LDA+U run on Pb4HfNbTi2O12 in Amm2 (remark: doubtful: it includes the strain energy of another functional's geometry) finished: excess enthalpy over a mechanical mixture of Pmm2 Pb₂HfTiO₆ and Pmm2 Pb₂NbTiO₆ = 10.85 meV per atom